Simulation summary

Calculations on zinc-blende SiGe with PET-OMAD-S (machine-learned potential) yield a highest zone-centre vibration of the computed cell of 402.9 cm⁻¹.

Calculations on double perovskite ReBa2LiO6 (space group #225) with PBEsol yield a highest zone-centre vibration of the computed cell of 795.6 cm⁻¹.

With r2SCAN, we obtain for alpha-quartz-type GaAsO4 (space group P3121) a highest zone-centre vibration of the computed cell of 958.7 cm⁻¹.

With SevenNet-0 (machine-learned potential), we obtain for Nb3HfO8 (space group #21) a highest zone-centre vibration of the computed cell of 653.0 cm⁻¹.

Calculations on GeSc2Se2S2 (space group Imm2) with PET-OMAD-S (machine-learned potential) yield a highest zone-centre vibration of the computed cell of 298.0 cm⁻¹ and an energy of mixing from GeSc2Se4 and GeSc2S4 in the I-4m2 structure of 12.27 meV/atom.

Calculations on Hg3CdPb2Se2Te4 (space group #8) with PET-MAD-S 1.6 (machine-learned potential) yield a highest zone-centre vibration of the computed cell of 174.1 cm⁻¹ and an energy of mixing from PbCd2SeTe2 and PbHg2SeTe2 in the Cm structure of 3.325 meV/atom.

Calculations on TiSi2O6 (space group #5) with PBEsol yield a highest zone-centre vibration of the computed cell of 1093 cm⁻¹ and an energy of mixing from SiO2 and TiO2 in the P3221 structure of 5.730 meV/atom.

With PBEsol, we obtain for zinc-blende BP (space group F-43m) a highest zone-centre vibration of the computed cell of 811.6 cm⁻¹.

Calculations on SnPb3Te2S2 (space group #123) with MACE-MPA-0 (machine-learned potential) yield a highest zone-centre vibration of the computed cell of 181.7 cm⁻¹.

Calculations on Al4Ta (space group #12) with PET-OMAD-S (machine-learned potential) yield a highest zone-centre vibration of the computed cell of 355.2 cm⁻¹.

With PBEsol, we obtain for GaF3 (space group #221) a highest zone-centre vibration of the computed cell of 687.4 cm⁻¹.

With PBEsol, we obtain for SnGeS3Se (space group #1) a highest zone-centre vibration of the computed cell of 389.4 cm⁻¹ and an energy of mixing from Sn2S3Se and Ge2S3Se in the C2 structure of -3.941 meV/atom.

With MACE-MPA-0+D3(BJ) (machine-learned potential), we obtain for ScYLa2O6 (space group #8) a highest zone-centre vibration of the computed cell of 549.5 cm⁻¹.

Calculations on SnSeS (space group #10) with rVV10 yield a highest zone-centre vibration of the computed cell of 281.2 cm⁻¹ and an energy of mixing from SnS2 and SnSe2 in the P-3m1 structure of 6.659 meV/atom.

With LDA, we obtain for SnZn2GeP4 (space group #82) a highest zone-centre vibration of the computed cell of 382.8 cm⁻¹ and an energy of mixing from ZnSnP2 and ZnGeP2 in the I-42d structure of 6.372 meV/atom.

With PBEsol, we obtain for Si5Ge3 (space group #215) a highest zone-centre vibration of the computed cell of 465.4 cm⁻¹.

With MACE-MPA-0 (machine-learned potential), we obtain for Cs8N2BrCl (space group #216) a highest zone-centre vibration of the computed cell of 278.4 cm⁻¹.

Calculations on Ca4TeSe3 (space group #221) with PBEsol+D3(BJ) yield a highest zone-centre vibration of the computed cell of 254.6 cm⁻¹ and an energy of mixing from CaSe and CaTe in the Fm-3m structure of 39.24 meV/atom.

Calculations on Ag3CuO2 (space group #166) with LDA yield a highest zone-centre vibration of the computed cell of 682.2 cm⁻¹ and an energy of mixing from Cu2O and Ag2O in the Pn-3m structure of -22.90 meV/atom.

With PBE, we obtain for a freestanding sheet of WS2 a highest zone-centre vibration of the computed cell of 428.1 cm⁻¹.

With r2SCAN, we obtain for xenotime-type ScAsO4 a highest zone-centre vibration of the computed cell of 912.5 cm⁻¹.

With WC, we obtain for RuTeSe (space group #198) a highest zone-centre vibration of the computed cell of 256.6 cm⁻¹.

With PBE, we obtain for a freestanding sheet of GaAlN2 a highest zone-centre vibration of the computed cell of 864.1 cm⁻¹.

Calculations on otavite (CdCO3) (space group R-3c) with PBEsol yield a highest zone-centre vibration of the computed cell of 1390 cm⁻¹.